* Na2CaTiO4 (P21/m): r²SCAN+U formation energy from the elements -2.7 eV atom⁻¹
* intermetallic Y3Pt4Al7 (Immm): PBE formation energy from the elements -1.0 eV atom⁻¹